| Formula | Space group | System | Method | Result |
|---|---|---|---|---|
| GaAlNAs | P222₁ | - | rMS-RPBEl | N(E) within ~0.4 eV of EF 0.160 states/eV per atom |
| TaMnNi₅Rh | Pmmm | - | PBEsol+SOC | N(E) within ~0.4 eV of EF 0.851 states/eV per atom; highest spin moment of any atom 3.386 μ_B; largest magnitude of the atomic orbital moment μL 0.032 μ_B |
| ZrTi₂MoN₂ | P2/m | substitutional oxygen on the nitrogen site (ON) (next to 4 Ti and 2 Zr), substituted fraction x = 1/8 | HSEsol | N(E) within ~0.4 eV of EF 0.336 states/eV per atom |
| HfTa₂Nb₂ | R-3m | - | MGGAC | N(E) within ~0.4 eV of EF 1.293 states/eV per atom |
| Ti₃Cu₂O | P4₁32 | - | HSE06 | N(E) within ~0.4 eV of EF 0.699 states/eV per atom |
| Ba₂PtGa | R3m | neutral gallium-site vacancy (VGa), cell size N_atoms = 28 | HISS | N(E) within ~0.4 eV of EF 0.740 states/eV per atom |
| MgZr₃N | Pmmm | neutral zirconium-on-magnesium antisite (ZrMg), cell size N_atoms = 30 | HISS | N(E) within ~0.4 eV of EF 0.500 states/eV per atom |
| Pd₂Ag₅ | C2/m | substitutional lead on the silver site (PbAg) (site 1 of 3), substituted fraction x = 1/20 | PBEsol | N(E) within ~0.4 eV of EF 0.308 states/eV per atom |
| Ba₂Au₄AlGe₃ | P-4m2 | neutral aluminum-on-gold antisite (AlAu) (site 3 of 3), cell size N_atoms = 30 | HSE06 | N(E) within ~0.4 eV of EF 0.376 states/eV per atom |
| LaAuGe | P-6m2 | substitutional indium on the germanium site (InGe), substituted fraction x = 1/12 | HISS | N(E) within ~0.4 eV of EF 0.413 states/eV per atom |
| CSi₇ | P-4m2 | - | PBEsol | N(E) within ~0.4 eV of EF 0.089 states/eV per atom |
| Sc₃Ni₇P₄ | C2/m | substitutional platinum on the nickel site (PtNi) (site 2 of 4), substituted fraction x = 1/14 | optB88-vdW | N(E) within ~0.4 eV of EF 0.594 states/eV per atom |
| TaCoAl₅ | P4/mmm | - | HSE06 | N(E) within ~0.4 eV of EF 0.362 states/eV per atom |
| Y₂Pt₂Pd₄B | I4/mmm | substitutional titanium on the yttrium site (TiY), 25% Ti-doped | r2SCAN | N(E) within ~0.4 eV of EF 0.419 states/eV per atom; electron spin polarization in an energy window around EF 23.31 %; net spin magnetization integrated over the cell 1.581 μ_B; highest spin moment of any atom 1.136 μ_B |
| PdCuSn₂ | P-3m1 | - | r2SCAN+SOC | N(E) within ~0.4 eV of EF 0.321 states/eV per atom |
| ordered PtSe₁.₂Te₀.₈ | P-3m1 | - | r2SCAN+D3(BJ) | N(E) within ~0.4 eV of EF 0.317 states/eV per atom |